{"compound": "Ru(10-11): CHCCHC* → 2 CHC*", "method": "harmonic transition-state theory on rev-vdW-DF2", "remark": "this method missed its lab check on barriers", "log10(k1/s⁻¹), forward step, T = 200 °C": 4.5, "log10(k1/s⁻¹), forward step, T = 300 °C": 6.1, "log10(k1/s⁻¹), forward step, T = 400 °C": 7.3, "lg(k_rev/s⁻¹) at 300 °C, site-normalised, unit coverages": 2.4}
{"compound": "elementary step *SiH2Br → *SiHBr + *H on tetragonal-phase MoSi2(110) with mixed Mo/Si termination", "method": "harmonic transition-state theory on RPBE//rev-vdW-DF2", "remark": "a lower path, on which other bonds change too, may exist; further bonds break past the saddle", "log10(k1/s⁻¹), forward step, T = 200 °C": 6.5, "log10(k1/s⁻¹), forward step, T = 300 °C": 7.5, "log10(k1/s⁻¹), forward step, T = 400 °C": 8.2, "lg(k_rev/s⁻¹) at 300 °C, site-normalised, unit coverages": 6.3}
{"compound": "elementary step AlH2Br* + * → AlHBr* + H* on Al3Ti(110) with Al termination", "method": "harmonic transition-state theory on RPBE//rev-vdW-DF2", "log10(k1/s⁻¹), forward step, T = 200 °C": 9.7, "log10(k1/s⁻¹), forward step, T = 300 °C": 10.4, "log10(k1/s⁻¹), forward step, T = 400 °C": 10.8, "lg(k_rev/s⁻¹) at 300 °C, site-normalised, unit coverages": 10.9, "log10 of the probability of reaction per surface impingement from the gas at 300 °C": 0.0}
{"compound": "BN* + * → B* + N* on Al/Ir-terminated IrAl(110), with * a surface site", "method": "harmonic transition-state theory on r²SCAN+rVV10//rev-vdW-DF2", "remark": "the same calculation in rev-vdW-DF2 missed its lab check on barriers", "log10(k1/s⁻¹), forward step, T = 200 °C": -5.2, "log10(k1/s⁻¹), forward step, T = 300 °C": -2.0, "log10(k1/s⁻¹), forward step, T = 400 °C": 0.3, "lg(k_rev/s⁻¹) at 300 °C, site-normalised, unit coverages": 3.0}
{"compound": "reaction cyclo[CCHCHCHCHCH]* → CHCHCHCHCHC* on Si-terminated C49-TiSi2(021) (axes a < c < b)", "method": "harmonic transition-state theory on optB88-vdW//rev-vdW-DF2", "remark": "the same calculation in rev-vdW-DF2 missed its lab check on barriers", "log10(k1/s⁻¹), forward step, T = 200 °C": -0.4, "log10(k1/s⁻¹), forward step, T = 300 °C": 1.8, "log10(k1/s⁻¹), forward step, T = 400 °C": 3.3, "base-10 logarithm of the reverse reaction rate constant in s⁻¹ at 300 °C": 6.1}
{"compound": "CCCCC(a) → CCCC(a) + C(a) on RuSi(110) (CsCl prototype, Ru/Si termination)", "method": "harmonic transition-state theory on rev-vdW-DF2", "remark": "this method missed its lab check on barriers", "log10(k1/s⁻¹), forward step, T = 200 °C": -5.5, "log10(k1/s⁻¹), forward step, T = 300 °C": -2.4, "log10(k1/s⁻¹), forward step, T = 400 °C": -0.2}
{"compound": "CCC* dissociation into C2* and C* on the Al/Sc-terminated Al3Sc(111) surface", "method": "harmonic transition-state theory on rev-vdW-DF2", "remark": "this method missed its lab check on barriers", "log10(k1/s⁻¹), forward step, T = 200 °C": 2.3, "log10(k1/s⁻¹), forward step, T = 300 °C": 4.2, "log10(k1/s⁻¹), forward step, T = 400 °C": 5.6}
{"compound": "bond-breaking step CCO* → C2* + O* on oxygen-precovered molybdenum (110), 10.7 O nm⁻²", "system": "supercell area of 1.12 nm²", "method": "harmonic transition-state theory on rev-vdW-DF2", "remark": "this method missed its lab check on clean surfaces' barriers; the layer has a lower arrangement that the search missed; the barrier may be too high, as the path starts above the reactants' lowest state; the layer rearranges into a higher form than its reference, and a lower one may exist", "log10(k1/s⁻¹), forward step, T = 200 °C": -10.9, "log10(k1/s⁻¹), forward step, T = 300 °C": -7.0, "log10(k1/s⁻¹), forward step, T = 400 °C": -4.3}
{"compound": "reaction Pt(MeCp)(CH3)* → Pt(MeCp)* + CH3* on Pt(111)", "method": "harmonic transition-state theory on RPBE//rev-vdW-DF2", "log10(k1/s⁻¹), forward step, T = 200 °C": 5.0, "log10(k1/s⁻¹), forward step, T = 300 °C": 6.3, "log10(k1/s⁻¹), forward step, T = 400 °C": 7.3, "lg(k_rev/s⁻¹) at 300 °C, site-normalised, unit coverages": -2.0}
{"compound": "reaction of adsorbed Mo(NH2)Br with adsorbed H to produce adsorbed Mo(NH2) and HBr on the Mo/N-terminated (001) surface of β-Mo2N", "method": "harmonic transition-state theory on r²SCAN+rVV10//rev-vdW-DF2", "remark": "the same calculation in rev-vdW-DF2 missed its lab check on barriers; the program warned about an electronic state; the saddle is only one stage's, and another may be higher; DFT didn't follow the whole path", "log10 of the forward rate coefficient in s⁻¹ per surface site at 200 °C, for unit coverages of the reactants": -17.3, "log10 of the forward rate coefficient in s⁻¹ per surface site at 300 °C, for unit coverages of the reactants": -11.9, "log10 of the forward rate coefficient in s⁻¹ per surface site at 400 °C, for unit coverages of the reactants": -8.1}
{"compound": "CCHCHCCHCHC* + O* → CCHCHCCHCC* + OH* on Rh(211)", "method": "harmonic transition-state theory on RPBE//rev-vdW-DF2", "log10 of the forward rate coefficient in s⁻¹ per surface site at 200 °C, for unit coverages of the reactants": -1.7, "log10 of the forward rate coefficient in s⁻¹ per surface site at 300 °C, for unit coverages of the reactants": 0.9, "log10 of the forward rate coefficient in s⁻¹ per surface site at 400 °C, for unit coverages of the reactants": 2.7, "lg(k_rev/s⁻¹) at 300 °C, site-normalised, unit coverages": 5.6}
{"compound": "CH2NH2(a) → CH2NH(a) + H(a) on the Co(0001) facet", "method": "harmonic transition-state theory on optB88-vdW//rev-vdW-DF2", "remark": "the same calculation in rev-vdW-DF2 missed its lab check on barriers", "log10(k1/s⁻¹), forward step, T = 200 °C": 3.6, "log10(k1/s⁻¹), forward step, T = 300 °C": 5.2, "log10(k1/s⁻¹), forward step, T = 400 °C": 6.4, "lg(k_rev/s⁻¹) at 300 °C, site-normalised, unit coverages": 2.9}
{"compound": "Al(N(CH3)2)3* + TiF4* → Al(N(CH3)2)3F* + TiF3* on the Al-terminated γ-TiAl(110) surface", "method": "harmonic transition-state theory on rev-vdW-DF2", "remark": "this method missed its lab check on barriers", "log10 of the forward rate coefficient in s⁻¹ per surface site at 200 °C, for unit coverages of the reactants": 0.4, "log10 of the forward rate coefficient in s⁻¹ per surface site at 300 °C, for unit coverages of the reactants": 2.7, "log10 of the forward rate coefficient in s⁻¹ per surface site at 400 °C, for unit coverages of the reactants": 4.3, "lg(k_rev/s⁻¹) at 300 °C, site-normalised, unit coverages": 9.1}
{"compound": "O loss from CH3NC(CH3)(O)NCH3* to give Me-amd* + O* on the Cu(111) facet", "system": "Me-amd: N,N'-dimethylacetamidinate", "method": "harmonic transition-state theory on rev-vdW-DF2", "remark": "this method missed its lab check on barriers", "log10(k1/s⁻¹), forward step, T = 200 °C": 11.3, "log10(k1/s⁻¹), forward step, T = 300 °C": 11.7, "log10(k1/s⁻¹), forward step, T = 400 °C": 11.9, "lg(k_rev/s⁻¹) at 300 °C, site-normalised, unit coverages": -0.1}
{"compound": "HCN(a) → CN(a) + H(a) on the Ir(211) facet", "method": "harmonic transition-state theory on RPBE//rev-vdW-DF2", "log10(k1/s⁻¹), forward step, T = 200 °C": 5.0, "log10(k1/s⁻¹), forward step, T = 300 °C": 6.3, "log10(k1/s⁻¹), forward step, T = 400 °C": 7.2, "lg(k_rev/s⁻¹) at 300 °C, site-normalised, unit coverages": 5.0, "log10 of the probability of reaction per surface impingement from the gas at 300 °C": 0.0}
{"compound": "reaction Cu(hfac)2* → Cu(CF3C(O)CC(CF3)O)(hfac)* + H* on Al-terminated θ-CuAl2(001) precovered with 3.8 C2H5 per nm²", "system": "1.83 nm² cell, hfac: hexafluoroacetylacetonate", "method": "harmonic transition-state theory on RPBE//rev-vdW-DF2", "remark": "the surface itself rearranges; the barrier may be too high, as the path starts above the reactants' lowest state; the layer rearranges into a higher form than its reference, and a lower one may exist; may be too fast, as any rise to the separated fragments isn't counted; the reactant is unbound in this method, so this means little", "log10(k1/s⁻¹), forward step, T = 200 °C": -9.9, "log10(k1/s⁻¹), forward step, T = 300 °C": -5.8, "log10(k1/s⁻¹), forward step, T = 400 °C": -3.0}
{"compound": "*CHOH → *HCO + *H on the Al/Ni-terminated NiAl(110) facet", "method": "harmonic transition-state theory on r²SCAN+rVV10//rev-vdW-DF2", "remark": "the same calculation in rev-vdW-DF2 missed its lab check on barriers", "log10(k1/s⁻¹), forward step, T = 200 °C": 7.7, "log10(k1/s⁻¹), forward step, T = 300 °C": 8.6, "log10(k1/s⁻¹), forward step, T = 400 °C": 9.3, "lg(k_rev/s⁻¹) at 300 °C, site-normalised, unit coverages": 1.3}
{"compound": "the reaction SiI3OH* → SiI3* + OH* on Si-terminated tetragonal WSi2(112)", "method": "harmonic transition-state theory on r²SCAN+rVV10//rev-vdW-DF2", "remark": "the same calculation in rev-vdW-DF2 missed its lab check on barriers; a lower path, on which other bonds change too, may exist; only an estimate, as no saddle converged; further bonds break past the saddle", "log10(k1/s⁻¹), forward step, T = 200 °C": 7.6, "log10(k1/s⁻¹), forward step, T = 300 °C": 8.4, "log10(k1/s⁻¹), forward step, T = 400 °C": 9.0, "lg(k_rev/s⁻¹) at 300 °C, site-normalised, unit coverages": -4.4, "log10 of the probability of reaction per surface impingement from the gas at 300 °C": -2.3}
{"compound": "splitting of Al(C2H5)F2* into AlF2* + C2H5* on the mixed aluminum/rhodium-terminated RhAl(110) surface", "method": "harmonic transition-state theory on RPBE//rev-vdW-DF2", "log10(k1/s⁻¹), forward step, T = 200 °C": 1.7, "log10(k1/s⁻¹), forward step, T = 300 °C": 3.5, "log10(k1/s⁻¹), forward step, T = 400 °C": 4.8, "lg(k_rev/s⁻¹) at 300 °C, site-normalised, unit coverages": 4.5, "log10 of the probability of reaction per surface impingement from the gas at 300 °C": -5.5}
{"compound": "*PF3 → *PF2 + *F on the Ni/Si-terminated NiSi(111) facet", "method": "harmonic transition-state theory on RPBE//rev-vdW-DF2", "log10(k1/s⁻¹), forward step, T = 200 °C": 4.9, "log10(k1/s⁻¹), forward step, T = 300 °C": 6.3, "log10(k1/s⁻¹), forward step, T = 400 °C": 7.2, "lg(k_rev/s⁻¹) at 300 °C, site-normalised, unit coverages": -3.6, "log10 of the probability of reaction per surface impingement from the gas at 300 °C": -8.3}
{"compound": "SiCl3N(C(CH3)(NCH3))(CH3)_ad → SiCl2N(C(CH3)(NCH3))(CH3)_ad + Cl_ad on NiSi2(111) (Si termination)", "method": "harmonic transition-state theory on RPBE//rev-vdW-DF2", "remark": "a lower, chelated state may have been missed; the saddle is mainly another motion than the bond's breaking; the reactant is unbound in this method, so this means little", "log10(k1/s⁻¹), forward step, T = 200 °C": 7.5, "log10(k1/s⁻¹), forward step, T = 300 °C": 8.4, "log10(k1/s⁻¹), forward step, T = 400 °C": 8.9}
{"compound": "elementary step HCO* + * → CH* + O* on Al3Ta(110) with Al termination", "method": "harmonic transition-state theory on optB88-vdW//rev-vdW-DF2", "remark": "the same calculation in rev-vdW-DF2 missed its lab check on barriers", "log10(k1/s⁻¹), forward step, T = 200 °C": 12.8, "log10(k1/s⁻¹), forward step, T = 300 °C": 12.9, "log10(k1/s⁻¹), forward step, T = 400 °C": 12.9, "lg(k_rev/s⁻¹) at 300 °C, site-normalised, unit coverages": -2.9}